Simulation summary

crystal, system, theory, remark, result
monoclinic hafnium(IV) oxide, "In-Nb pair (In_Hf–Nb_Hf), charge +1, spin 1/2, about C1 symmetry, nucleus: In with 7 O at 2.09 to 2.34 Å, part of the defect, 2.21 Å from the atom with the most spin", PBEsol on HSE06 geometries, the isotropic part lacks core polarization, A_iso(¹¹⁵In) -72.0 MHz; anisotropic ¹¹⁵In hyperfine interaction constant b (A∥ = a + 2b) -1.10 MHz
gaseous Cr(CO)5, name: pentacarbonylchromium, binary-encounter-Bethe (BEB) theory on Hartree-Fock orbitals with an ωB97M-V threshold, not checked against measurements; its ionization threshold is unsure, total ionization cross section at an incident electron energy of 8 eV 0.0119 Å²; total ionization cross section at an incident electron energy of 10 eV 0.502 Å²; total ionization cross section at an incident electron energy of 12 eV 1.07 Å²; total ionization cross section at an incident electron energy of 15 eV 1.79 Å²; total ionization cross section at an incident electron energy of 20 eV 3.76 Å²
amorphous In-Ga-Zn oxide (In:Ga:Zn = 1:3:6), "In atom (bonded to 5 O; to 6 O without the defect; 3.73 Å from the defect) at an O vacancy (charge 0; the missing O was bonded to 1 Ga and 3 Zn; nearest metals Zn at 1.4 Å, Ga at 1.6 Å, Zn at 2.4 Å, Zn at 2.6 Å and Zn at 3.3 Å)", r2SCAN, not checked against measurements; a learned potential made the glass; includes a lasting rearrangement of the glass; with the core hole its sign may differ, "In 1s binding energy shift in the initial-state approximation, relative to the In mean in the pristine film 0.15 eV; change in the atom's initial-state In 1s binding energy on introducing the defect 0.58 eV"
amorphous Ga-Zn oxide (Ga:Zn = 2:1), "O atom (bonded to 2 Ga; 2.71 Å from the defect) at an O vacancy with one H 2.8 Å away (charge -1; as H on metal; the missing O was bonded to 2 Ga and 1 Zn; the metals nearest to the vacant site are Ga at 1.5 Å, Ga at 1.5 Å, Zn at 2.6 Å, Ga at 3.5 Å and Zn at 3.5 Å)", r2SCAN, such values missed their lab check; a learned potential made the glass; metals trap two of the electrons, C_Q (e²qQ/h) of ¹⁷O -5.37 MHz; quadrupolar asymmetry 0.74